DFT results

Formula	Symmetry	System	Method	Remark	Surface energy [J/m2]
SrCaHgP2	Cmc21	(100) surface, 8.5 Å film	vdW-DF3-opt1	doubtful: it includes the strain energy of another functional's geometry	1.1